First-principles data

Crystal  Symmetry  Theory  Average QTAIM atomic volume of Zr [Å3]  Average QTAIM atomic volume of Co [Å3]
Zr2Co  C2/m, No. 12  DFT-r2SCAN  18.2  19.8